Computed values

| Crystal | Space group | Case | Method | Remark | Eigenvalue of A(²⁹Si) closest to zero [MHz] | Median-magnitude eigenvalue of A(²⁹Si) [MHz] | Largest-magnitude principal value of the ²⁹Si hyperfine tensor [MHz] |
|---|---|---|---|---|---|---|---|
| alpha-quartz SiO2 | P3221 | Cu on Si's site, charge -1, spin 1, about C2 symmetry, nucleus: Si with 4 O at 1.59 to 1.63 Å, 3.11 Å from the atom with the most spin, mean of 2 alike | HSE06 | the isotropic part lacks core polarization | 0.13 | -0.37 | -3.87 |
| sinoite (N$_2$OSi$_2$) | - | vacancy-oxygen pair (V$_\text{Si}$–O$_\text{N}$), charge 0, spin 1/2, about C1 symmetry, nucleus: Si with 1 O at 1.62 Å and 3 N at 1.70 to 1.89 Å, 3.08 Å from the atom with the most spin | HSE06 | the isotropic part lacks core polarization | -22.3 | -23.4 | -33.1 |